AlLuSc2O6 (P-6m2), at 16 GPa
functional: r2SCAN
computed band gap: 3.86 eV

PtNa2O2 (Immm), +1.5% strain applied along the [001] axis
functional: HSE06
remark: doubtful: the k-points may have missed a band edge, or a crossing of bands
computed band gap: 3.14 eV